DFT results

With HSE06 + spin-orbit coupling, we obtain for Cu2MgTiSe4 [I-42m] an intrinsic a-axis conductivity per unit relaxation time (σa/τ) at T = 900 K of 0.00029 ×10¹⁸ per Ω m s and a σcc/τ at zero doping and T = 900 K of 0.00026 ×10¹⁸ per Ω m s.
Calculations on holes in the valence band of chalcopyrite GaAs0.5P0.5 [I-42d] with r²SCAN + spin-orbit coupling yield a Seebeck coefficient (1e+18 cm⁻³ doping, 900 K) of 653 μV/K, a Seebeck coefficient (1e+19 cm⁻³ doping, 900 K) of 456 μV/K, a Seebeck coefficient (1e+20 cm⁻³ doping, 900 K) of 267 μV/K and a Seebeck coefficient (1e+21 cm⁻³ doping, 900 K) of 112 μV/K.
With r2SCAN, we obtain for RbGdO2 [R-3m] a vibrational free energy F_vib at T = 50 K of 41 meV/atom, a vibrational free energy F_vib at T = 100 K of 38 meV/atom, a vibrational free energy F_vib at T = 200 K of 22 meV/atom, a vibrational free energy F_vib at T = 298 K of -4 meV/atom, a vibrational free energy F_vib at T = 600 K of -124 meV/atom and a vibrational free energy F_vib at T = 1000 K of -341 meV/atom.
With r²SCAN+rVV10 and r²SCAN, we obtain for KF·2H2O [Pmc21] a max. thickness-shear k² of 3.9 %, a maximum e31,f of 0.16 C m⁻² and a highest figure of merit for piezoelectric energy harvesting of 0.67 GPa.